According to HSE, a vacancy of O next to a vacancy of O in hexagonal La2O3 [P-3m1] (charge -2, spin 1, on the O site with 6 La at a mean 2.73 Å and the O site with 4 La at a mean 2.39 Å, about Cs symmetry, nucleus: La with 6 O at 2.35 to 2.77 Å, 3.74 Å from the atom with the most spin) (remark: hardly checked against measurements for such a metal; the orbital term is left out, and may be large; the isotropic part lacks core polarization) has a ¹³⁹La A-tensor principal component (smallest in magnitude) of 51.5 MHz, a lanthanum-139 principal hyperfine constant A2 (second largest in magnitude) of 52.8 MHz and an eigenvalue of the ¹³⁹La hyperfine interaction tensor with the largest absolute value of 75.5 MHz.